Computed values

crystal & space group & case & method & result \\
\hline
ordered Sn0.375Si0.625 & P-43m & - & PBEsol & elastic constant C44 51.61 GPa; Poisson's ratio (Hill average) 0.246; Vickers hardness (empirical estimate) 6.309 GPa; longitudinal speed of sound in a polycrystal 5.486 km/s; transverse speed of sound in a polycrystal 3.185 km/s; elastic Debye temperature 359.7 K \\
LiLaNCl & R3m & - & PBEsol & volume 19.5 Å³ per atom \\
Ga6 N8 Si1 Zn1 & P-42m & - & HISS+SOC & theoretical band gap 3.90 eV \\
cubic GaSb & - & -1% biaxial strain in the (001) plane & optB86b-vdW & energy relative to the unstrained cell 1.422 meV/atom; mean in-plane stress, positive in tension -0.806 GPa \\